crystal & system & method & remark & result \\
\hline
unsupported 8-cation-layer (111) slab cleaved from ferroelectric o-HfO$_2$ (Pca21) & polar along c, each face carrying 4 H$_2$O per 45 Å² cell, with 1 H⁺ fewer on the positive face and 1 more on the negative face & r²SCAN+rVV10 & not checked against measurements & interplanar spacing of cation planes 7 and 8, indexed from the surface the polarization points toward 2.930 Å \\
free-standing (110) slab of monoclinic (P21/c) Hf$_{0.5}$Zr$_{0.5}$O$_2$ with 8 cation layers & alternating Hf and Zr planes, 1×2 supercell, clean surfaces & r²SCAN+rVV10 & not checked against measurements & d_7,8 (cation layers numbered from the higher-E$_{vac}$ surface) 1.267 Å \\
unsupported 8-cation-layer (011) slab cleaved from ferroelectric o-ZrO$_2$ (Pca21) & polar axis [001], replacements of 3 O by 2 N, 1 per side per 38 Å² cell & r²SCAN+rVV10 & not checked against measurements; it may have no barrier to the lower form; only metastable & interplanar spacing of cation planes 7 and 8, indexed from the surface the polarization points toward 1.656 Å \\